DFT results

| Formula | Symmetry | Case | Functional | Remark | Result | measured |
|---|---|---|---|---|---|---|
| trigonal TlCaRhI₆ | P312, #149 | - | hybrid DFT (HSE06) | - | calculated E_gap 2.03 eV | - |
| rhombohedral Al₇P₂As₃Sb₂ | R3m, #160 | - | HLE17 | - | calculated Eg^dir 1.156 eV | - |
| tetragonal AuCu₂Zn | I-4m2, #119 | - | PET-OMat-S (machine-learned potential) | - | min. optical phonon freq. at Γ (imag. as negative) 82.42 cm⁻¹ | - |
| monoclinic ordered CdS₀.₇₅Te₀.₂₅ | Cm, #8 | -1.5% uniaxial deformation along [100] | HSEsol+SOC | - | calculated E_gap 1.18 eV | - |
| rhombohedral CaFeBiHfO₆ | R3, #146 | - | DFT (r2SCAN) | not the ground state | formation energy per atom -2.47 eV per atom | - |
| NaGaSi | P63/mmc | - | DFT-PBEsol | doubtful: the gap is so narrow that the bands may be inverted | effective mass of electrons 0.32 mₑ | - |
| orthorhombic Mg₂Zn₂STe₃ | Pmm2, #25 | - | hybrid DFT (HSE06) | - | average volume per atom 28.6 Å3/atom | - |
| Au3SnBi2 | I4/mmm | - | DFT-PBEsol | - | min. optical phonon freq. at Γ (imag. as negative) 17.03 cm⁻¹ | - |
| monoclinic CaMg₃C₆ | Pm, #6 | - | DFT (r2SCAN) | - | effective mass of electrons 0.58 mₑ | - |
| rhombohedral ordered InP₀.₂Sb₀.₈ | R3m, #160 | - | BEEF-vdW | - | average DOS within approximately ±0.2 eV of the Fermi level 0.059 states/eV per atom | - |
| trigonal BiGa₂Al₃As₆ | P3m1, #156 | - | PBEsol+SOC | - | average volume per atom 24.6 Å3/atom | - |
| chalcopyrite ZnSiAs₂ | I-42d, #122 | - | SCAN | - | calculated Eg^dir 1.374 eV | smallest direct gap 2.13 eV (chalcopyrite, 300 K, A transition, pseudodirect material) |
| tetragonal CdO | P4₂/mnm, #136 | - | WC | - | calculated E_gap 0.00 eV | CdO (rock-salt, Fm-3m): band gap 0.8 eV (298 K, indirect) |
| monoclinic KMgCuSe₂ | P2/c, #13 | under 4 GPa | DFT (r2SCAN) | - | longest center-to-vertex distance in the Mg coordination polyhedron 2.557 Å; volumetric change -13.38 % | - |
| Li2ScTlS2Se2 | P1 | -0.75% uniaxial strain along [010] | GW (G0W0 from r²SCAN) | - | calculated Eg^dir 3.324 eV | - |
| GeSi5 | P3m1 | - | Tersoff (force field) | - | average volume per atom 20.4 Å3/atom | - |
| trigonal ordered ZnS₀.₅Te₀.₅ | P3m1, #156 | - | hybrid DFT (HSE06) | - | calculated E_gap 1.18 eV | ZnS0.5Te0.5 (alloy): band gap 2.36 eV |
| Sr2In | I4/mmm | - | DFT-PBEsol | - | direction-averaged ρλ 18.45 10⁻¹⁶ Ω m²; basal-plane ρλ 19.46 10⁻¹⁶ Ω m²; ρλ figure of merit for c-axis transport 16.72 10⁻¹⁶ Ω m²; Voigt-Reuss-Hill Poisson ratio ν_VRH 0.241; aggregate compressional wave velocity VP 3.013 km/s; transverse elastic wave velocity in the polycrystal 1.760 km/s | - |
| orthorhombic GaB₃P₂Sb₂ | Cmm2, #35 | - | optPBE-vdW | doubtful: it includes the strain energy of another functional's geometry | formation energy per atom 0.20 eV per atom | - |
| Au2In | Cmcm | - | vdW-DF3-opt1 | - | formation energy per atom -0.11 eV per atom | - |
| orthorhombic Ga₃AlPAs₃ | Pmm2, #25 | - | revM06 | - | calculated Eg^dir 3.279 eV | - |
| tetragonal Y₈Si₅C | I-4, #82 | - | PET-OMat-S (machine-learned potential) | without LO-TO splitting | maximum zone-center phonon frequency (no LO-TO splitting) 352 cm⁻¹ | - |
| 2H-WSe2 | P63/mmc | - | HSEsol | - | calculated E_gap 1.43 eV | band gap 1.2 eV (layer-type) |
| rhombohedral LiCaTeI | R3m, #160 | - | PET-OMat-S+D3(BJ) (machine-learned potential) | - | min. optical phonon freq. at Γ (imag. as negative) 16.76 cm⁻¹ | - |